First-principles data

* ruthenium germanide (Ru₃Ge₇) (space group Im3̄m), (211) facet: DFT-PBEsol vacuum work function 4.5 eV
* spinel cobalt(II) chromite(100) (space group Fd3̄m): DFT-r2SCAN vacuum work function 4.3 eV
* intermetallic ScNiGa₂(112) (space group Cmcm), treated as non-magnetic: DFT-r2SCAN vacuum work function 4.3 eV
* Mn4Al11 (space group P-1), (031) surface: DFT-r2SCAN vacuum work function 4.2 eV
* scandium platinum silicide (Sc₃PtSi₃) (space group Pnma), (001) facet: DFT-r2SCAN vacuum work function 3.7 eV
* intermetallic ScRuZn₂(211) (space group Fm3̄m): DFT-r2SCAN vacuum work function 3.9 eV
* Y2Tl3 (space group P4/m), (210) surface: DFT-r2SCAN vacuum work function 3.6 eV
* intermetallic MgTiIn₂(111) (space group P4/mmm): DFT-PBEsol vacuum work function 4.2 eV